Computed values

GaInZnSe4 (#82) by PBEsol+D3 (remark: doubtful: it includes the strain energy of another functional's geometry) -> ΔE_mix vs. I-42m ZnIn2Se4 and I-42m ZnGa2Se4 -1.349 meV/atom